r²SCAN+D4 run on CuAu-ordered Ga0.5Al0.5As, uniaxial [100] strain of +3% finished: hole eff. mass (directional harmonic avg.) = 0.199 m_e, energy difference ΔE with respect to the unstrained lattice = 7.288 meV per atom, uniaxial stress σ (positive in tension) = 3.398 GPa
DFT (LDA) run on TaSbO5 (Pmma), 8 GPa (remark: doubtful: the gap is so narrow that the bands may be crossed or inverted) finished: computed lowest direct bandgap = 0.677 eV
DFT (LDA) run on Ag3Al (Fm-3m) finished: V/N = 15.8 Å³ per atom
SevenNet-0 (machine-learned potential) run on rock-salt HfN (Fm-3m), -3% uniaxial strain along [001], other dimensions held finished: frequency of the lowest Γ-point optical mode (negative values denote imaginary frequencies) = 344.2 1/cm
EAM (force field) run on TiTa2W3 (P2/m), -1.2% biaxial strain in the (100) plane finished: V/N = 16.5 Å³ per atom
PET-MAD-S 1.6 (machine-learned potential) run on Cd3AsP (Cmme) finished: E_form = 0.03 eV/atom
PET-OMat-S (machine-learned potential) run on Na3Hg (Fm-3m), at 3 GPa (remark: without LO-TO splitting) finished: highest-frequency Γ mode without LO–TO splitting = 169 1/cm
DFT-r2SCAN run on Sr2ScNbO6 (I4/m), +3% strain along the [100] axis, no transverse cell relaxation finished: computed lowest direct bandgap = 3.370 eV
WC run on MgS3 (P-421m) finished: C44 = -4.42 GPa
DFT-PBEsol run on V2CSi (R-3m) finished: V/N = 11.3 Å³ per atom
DFT-PBEsol run on ordered Mg0.2Hg0.8S (I-4m2) finished: C44 = 24.26 GPa, Poisson's ratio νH in the Hill approximation = 0.377, polycrystalline longitudinal elastic wave velocity vl = 3.493 km s⁻¹, transverse wave speed cT in a polycrystalline solid = 1.555 km s⁻¹, Debye characteristic temperature from elastic data = 179.2 K
PET-OMat-S (machine-learned potential) run on L21 VFe2Al finished: G_VRH = 133.9 GPa, VRH-averaged elastic modulus E = 332.7 GPa, Poisson's ratio νH in the Hill approximation = 0.243, polycrystalline longitudinal elastic wave velocity vl = 7.615 km s⁻¹, transverse wave speed cT in a polycrystalline solid = 4.439 km s⁻¹, Debye characteristic temperature from elastic data = 647.9 K
rigid-ion Morse (force field) run on A-type Gd2O3, uniaxial [0001] strain of +1.6% finished: energy difference ΔE with respect to the unstrained lattice = 0.816 meV per atom, uniaxial stress σ (positive in tension) = 1.089 GPa
DFT (LDA) run on ordered Ge0.5Si0.5O2 (Pmn21) finished: computed energy band gap = 2.95 eV
DFT-r2SCAN run on CrNbO4 (Cmmm) finished: magnetic moment = 0.50 μB per atom
r²SCAN+D3(BJ) run on Mg3Al2SnO8 (Cm) (remark: doubtful: it includes the strain energy of another functional's geometry) finished: E_form = -2.87 eV/atom
DFT-PBEsol run on SnAsGe2 (Pmm2), 4 GPa finished: distance from germanium to the furthest atom in its first coordination sphere = 2.838 Å, (V − V0)/V0 = -4.715 %
PET-MAD-S 1.6 (machine-learned potential) run on ordered Ta0.5Nb0.5N (P-6m2), +3% biaxial strain in (11-20), no Poisson relaxation finished: energy difference ΔE with respect to the unstrained lattice = 33.11 meV per atom, mean in-plane normal stress in the tension-positive convention = 16.25 GPa
MACE-MPA-0+D3(BJ) (machine-learned potential) run on LaZrNO2 (Pmma) finished: frequency of the lowest Γ-point optical mode (negative values denote imaginary frequencies) = -234.7 1/cm
LAK run on LaTaO4 (P2/c) (remark: doubtful: it includes the strain energy of another functional's geometry) finished: E_form = -3.65 eV/atom
revPBE run on cubic ZnS, -0.5% equibiaxial strain in (111) finished: computed lowest direct bandgap = 2.362 eV [experimental value: unstrained ZnS (zinc blende, F-43m): band gap 3.68 eV (direct, bulk)]
DFT-PBE run on MoAs2 (C2/m), sheared by +1.8% between the [001] and [010] axes finished: average DOS within approximately ±0.2 eV of the Fermi level = 0.357 states/eV per atom
PBE+D3(BJ) run on ordered GaTe0.25Se0.5S0.25 (R3m), uniaxial [11-20] strain of -1.5% finished: energy difference ΔE with respect to the unstrained lattice = 1.565 meV per atom, uniaxial stress σ (positive in tension) = -1.272 GPa
DFT-PBE run on MoTiN2 (P-6m2) finished: frequency of the lowest Γ-point optical mode (negative values denote imaginary frequencies) = 167.5 1/cm